First-principles data

Task: estimate the GGA-PBEsol result for NaLiNb2S4 (space group P-3m1).
Answer: average electron effective mass 0.55 m_e

Task: estimate the GGA-PBEsol result for HgZn3SeTe3 (space group R3m) (lattice fixed to that of HgZn3STe3) (remark: without LO-TO splitting).
Answer: highest Γ-point phonon frequency 224 1/cm

Q: What does HSE give for CsKPdGe2 (space group P-6m2) (+2% equibiaxial strain in (10-10), other strain components zero) (remark: without LO-TO splitting)?
A: The highest Γ-point phonon frequency is 371 1/cm.

Task: estimate the GGA-PBEsol result for Ru2Ti3Al (space group Amm2) (remark: doubtful: it relaxed to a cell whose proportions differ from the given one's by over 8%).
Answer: average volume per atom 14.7 Å³ per atom

Q: What does GGA-PBEsol give for BaMgHg2Al2 (space group P-3m1) (on the lattice of BaMgAu2Al2)?
A: The lowest q = 0 optical phonon frequency ν_opt (minus sign if imaginary) is 52.11 1/cm.

Task: estimate the HSEsol result for Y2OH4 (space group R-3m) (remark: without LO-TO splitting).
Answer: highest Γ-point phonon frequency 1533 1/cm

Q: What does HSE give for In2Al2SbAs3 (space group P-4m2) (+1.5% strain applied along the [001] axis)?
A: The average volume per atom is 27.1 Å³ per atom.

Task: estimate the r²SCAN result for CuAl2-type Fe2B (external pressure of 8 GPa) (remark: without LO-TO splitting).
Answer: highest Γ-point phonon frequency 605 1/cm